Formula  System  Theory  Nearest Ir neighbor distance of the Ti solute [Å]  net atomic charge of the Ti solute (Bader) [e]  Volume of the Voronoi polyhedron around the Ti solute [Å³]
Ti segregated at the Σ3 (112)[1-10] symmetric tilt grain boundary in fcc Ir  optimal segregation site, A = 0.72 nm² per solute atom  DFT-r2SCAN  2.66  1.61  14.0